Computed values

compound & space group & functional & result \\
\hline
Ag3 Cu2 & P4/nmm & DFT (r2SCAN) & elastic constant (C11) 149 GPa; elastic constant (C12) 92.3 GPa; elastic constant (C13) 112 GPa; elastic constant (C33) 133 GPa; elastic constant (C44) 55.8 GPa; elastic constant (C66) 41.4 GPa \\
C10H8Cl2N8Zn & Cc & r2SCAN+rVV10 shifted to the HSE06 gap & refractive index at long wavelengths 1.79; electronic permittivity 3.19; refractive index at 589 nm 1.83; birefringence at long wavelengths 0.234; birefringence at 589 nm 0.257; Abbe number 26 \\
BaPd3Au2 & P6/mmm & DFT (r2SCAN) & elastic constant (C11) 144 GPa; elastic constant (C12) 73.0 GPa; elastic constant (C13) 78.8 GPa; elastic constant (C33) 213 GPa; elastic constant (C44) 43.5 GPa \\
Ir2 La1 Si1 & I41/amd & DFT (r2SCAN) & electrons per atom (filled shells, La 5d) 2.1; band centre from the Fermi level (filled shells, La 5d) -3.00 eV; electrons per atom (filled shells, La 4f) 0.2; band centre from the Fermi level (filled shells, La 4f) -2.08 eV; electrons per atom (filled shells, Ir 5d) 8.1; band centre from the Fermi level (filled shells, Ir 5d) -3.00 eV \\